DFT results

Q: What does GAM give for the (110) facet of Mg₃HfNi₄ (P4/mmm) (8.7 Å film) (remark: doubtful: it includes the strain energy of another functional's geometry)?
A: The surface energy is 1.6 J/m².

Task: estimate the vdW-DF-C09 result for the (110) facet of TiTa₂ (I4/mmm) (7.0 Å film).
Answer: surface energy 2.7 J/m²

Q: What does HISS give for the (010) facet of ordered Sn₀.₅Ge₀.₅Se₀.₅Te₀.₅ (R3m) (10.4 Å film) (remark: doubtful: it includes the strain energy of another functional's geometry)?
A: The surface energy is 0.3 J/m².

Q: What does optB86b-vdW give for the (100) facet of RuRh₂Pt (I4/mmm) (3.8 Å film) (remark: doubtful: it includes the strain energy of another functional's geometry)?
A: The surface energy is 2.9 J/m².

Q: What does r²SCAN give for the (110) facet of TaCu₂Al (P4mm) (8.0 Å film)?
A: The surface energy is 2.1 J/m².

Task: estimate the vdW-DF2 result for the (100) facet of Rb₂NiCl₅ (I4mm) (14.1 Å film) (remark: doubtful: it includes the strain energy of another functional's geometry).
Answer: surface energy 0.2 J/m²

Q: What does r²SCAN give for the (001) facet of K₂IrCl₂Br₄ (C2/m) (17.5 Å film)?
A: The surface energy is 0.1 J/m².

Q: What does r2SCAN+SOC give for the (100) facet of LaHf₂Ir₂ (I4/mmm) (8.9 Å film)?
A: The surface energy is 1.8 J/m².